DFT results

Formula; Symmetry; System; Functional; Result
cubic yttrium oxide; -; Ca_Y-Ca_Y pair; hybrid DFT (HSE06); "metastable (0/1-) charge transition level above the VBM 1.15 eV; metastable (0/1-) charge transition level below the CBM 4.50 eV; metastable (1-/2-) charge transition level above the VBM 1.10 eV; metastable (1-/2-) charge transition level below the CBM 4.56 eV"
CdSe0.636S0.364; P63mc; chemically disordered alloy; r2SCAN+rVV10; "average Cd–S bond length 2.54 Å; average Cd–Se bond length 2.64 Å"
monazite-type bismuth phosphate; -; N_O center, 4e site (0.35, 0.6, 0.04); r2SCAN with HSE06 band edges; "(3+/2+) charge transition level above the VBM 0.82 eV; (3+/2+) charge transition level below the CBM 4.51 eV; (2+/1+) charge transition level above the VBM 1.31 eV; (2+/1+) charge transition level below the CBM 4.02 eV; (1+/0) charge transition level above the VBM 1.51 eV; (1+/0) charge transition level below the CBM 3.81 eV"
tetragonal CdMgGe2As4; I-4; C_As center; r2SCAN+rVV10 with HSE06 band edges; "(0/1-) charge transition level above the VBM 0.02 eV; (0/1-) charge transition level below the CBM 1.09 eV"